DFT results

Crystal; Space group; System; Theory; Electronic DOS in a window of about ±0.2 eV centered on the Fermi energy [states/eV per atom]; Average band velocity magnitude at E_F [10⁵ m/s]
ReInAl2; I4/mmm; constrained to the MnInAl2 lattice; DFT (r2SCAN); 0.618; 3.406